Simulation summary

- Sc4RhZnGa2 (space group R-3m): DFT-r2SCAN absorptive part ε2 of the interband dielectric function averaged from 800 to 2500 nm 28
- PdAu6Al2 (space group C2/m): DFT-r2SCAN absorptive part ε2 of the interband dielectric function averaged from 800 to 2500 nm 40
- CrB-type strontium monogermanide: DFT-r2SCAN absorptive part ε2 of the interband dielectric function averaged from 800 to 2500 nm 7.9
- tetragonal Mn4CoIrSi2 (space group P-4m2): DFT-r2SCAN absorptive part ε2 of the interband dielectric function averaged from 800 to 2500 nm 25
- hexagonal Nd12Re5C15 (space group P-62m): DFT-r2SCAN absorptive part ε2 of the interband dielectric function averaged from 800 to 2500 nm 12
- tetragonal VSiAs (space group P4/nmm): DFT-r2SCAN absorptive part ε2 of the interband dielectric function averaged from 800 to 2500 nm 18
- monoclinic Ba2In2Bi2P (space group C2/m): r2SCAN+rVV10 absorptive part ε2 of the interband dielectric function averaged from 800 to 2500 nm 16
- Sc3PtGa3Ge2 (space group P-62m): DFT-r2SCAN absorptive part ε2 of the interband dielectric function averaged from 800 to 2500 nm 19